CAM-B3LYP run on InGa7P2As6 [Cmm2], neutral As monovacancy (V(As)) (site 2 of 3), simulation box of 32 atoms (remark: doubtful: a missing or small moment may come from starting with too little spin, or none) finished: calculated widest gap near the Fermi level = 0.617 eV, calculated gap between filled and empty levels = 0.000 eV, net spin moment of the cell = 0.000 μB, largest spin moment on one atom = 0.000 μB